{"compound": "CoAl (cobalt aluminide)", "space_group": "Pm-3m", "system": "brittle cleavage parallel to the (111) crystallographic plane", "method": "r²SCAN", "remark": "this method missed its lab check; leaves out plastic flow and lattice trapping", "Griffith K_Ic for the least tough crack-front direction [MPa m^0.5]": 1.47, "maximum Griffith mode-I fracture toughness over crack-front directions [MPa m^0.5]": 1.48}
{"compound": "BaF2 (barium fluoride)", "space_group": "Fm-3m", "system": "brittle cleavage parallel to the (100) crystallographic plane, C1 (fluorite) crystal structure", "method": "r²SCAN", "remark": "this method missed its lab check; leaves out plastic flow and lattice trapping", "ideal brittle (Griffith) fracture toughness under mode I loading [MPa m^0.5]": 0.32}